With DD-r2SCAN, we obtain for interstitial O in cubic Y2O3 in Ia-3 (net spin 0 μB at charge +2 and 1 μB at charge +1) (remark: one vibration describes it poorly; such values missed their lab check) an effective phonon energy at charge +2, +2/+1 configuration coordinate of 62 meV, a Huang–Rhys factor S for relaxation in charge state +1 from the geometry of charge state +2 of 95 and an effective phonon energy at charge +1, +2/+1 configuration coordinate of 48 meV.
With HSE06, we obtain for the point defect Ti_La in hexagonal La2O3 in P-3m1, no. 164 (spin-polarized, total moment 1 μB at charge state +2 and 0 μB at charge state +1) (remark: such values missed their lab check) an effective phonon energy at charge +2, +2/+1 configuration coordinate of 22 meV, a reorganisation energy λ for q = +1, starting at the q = +2 equilibrium geometry of 1.15 eV, a Huang–Rhys factor S for relaxation in charge state +1 from the geometry of charge state +2 of 39, an effective phonon energy at charge +1, +2/+1 configuration coordinate of 25 meV and an emission linewidth at 0 K for electron capture by the +2 charge state of 0.47 eV.